Calculated properties

Crystal & Space group & System & Functional & Result \\
\hline
ScFe4P2 & P42/mnm & (001) surface, 8.8 Å film & PBEsol & average nearest-neighbour interatomic distance 2.286 Å; slab thickness between the outermost nuclei 7.250 Å; closest atom–atom distance 2.208 Å \\
Hg$_3$Zn$_3$S$_4$Se$_2$ & Pmm2, No. 25 & Sb replacing S (site 1 of 4), site fraction 1/8 & r²SCAN & a 4.045 Å; lattice parameter b 4.074 Å; c-axis length 17.73 Å; ⟨d⟩ from the doped site to its 4 NNs 2.578 Å; per-atom volume change ΔV/V$_0$ 3.070 % \\
Ba$_2$Ir$_3$AgSn$_4$ & C222, No. 21 & Al replacing Sn (site 1 of 3), site fraction 1/12 & MACE-MPA-0 (machine-learned potential) & energy of substitution -0.2 eV \\
InAl$_2$NP$_2$(100) slab & I$\bar{4}$m2, No. 119 & 9.4 Å thick & MACE-MPA-0+D3(BJ) (machine-learned potential) & specific surface energy 0.9 J/m2 \\
Rb$_2$AgPS$_4$(001) slab & P$\bar{1}$, No. 2 & 10.1 Å thick & mBEEF & ionization energy 4.4 eV \\
Cu2CdGeSe2Te2 & C2 & Si substituting for Ge, 1 in 4 & r²SCAN & a 12.85 Å; lattice parameter b 5.979 Å; c-axis length 5.964 Å; ⟨d⟩ from the doped site to its 4 NNs 2.437 Å; per-atom volume change ΔV/V$_0$ -0.670 % \\
Cd3ZnS3Se & Cm & - & SevenNet-l3i5+D3(BJ) (machine-learned potential) & ΔH$_f$ -0.7 eV/atom \\
Bi$_2$In$_3$SbTe$_9$ & Cm, No. 8 & freestanding sheet, number of layers: 2 & HISS+SOC & theoretical VBM–CBM gap 0.4 eV \\